GaN, Al-N pair (Al(Ga)–N(i)), charge +1, spin 1, about Cs symmetry, nucleus: Ga with 4 N at 1.90 to 1.96 Å, 1.96 Å from the atom with the most spin, mean of 2 alike by r2SCAN on HSE06 geometries → quadrupole coupling eQVzz/h of ⁶⁹Ga 45.6 MHz, net spin on the atom (in its Voronoi cell) 0.030 electrons
β-Ga2O3, F-N pair (FO–NO), charge +1, spin 1/2, on the O site with 3 Ga at a mean 1.91 Å and the O site with 3 Ga at a mean 1.87 Å, about C1 symmetry, nucleus: Ga with 3 O at 1.83 to 1.86 Å and 1 N at 1.90 Å, 1.9 Å from the atom with the most spin by DFT-HSE06 → quadrupole coupling eQVzz/h of ⁶⁹Ga 13.8 MHz, field-gradient asymmetry η 0.16, net spin on the atom (in its Voronoi cell) -0.002 electrons, net s spin on the atom (in its PAW sphere) -0.007 electrons, net p spin on the atom (in its PAW sphere) -0.010 electrons, net d spin on the atom (in its PAW sphere) 0.009 electrons